First-principles data

Ca4Hf3GeO12 [P-1, triclinic] (partner: Al(001)) was studied in r²SCAN+rVV10 with HSE06's edges, where its r2SCAN+rVV10 Schottky barrier (E_CBM − EF) against Al(001) using HSE06 band edges equals 2.27 eV and its r2SCAN+rVV10 Schottky barrier (EF − E_VBM) against Al(001) using HSE06 band edges equals 3.64 eV.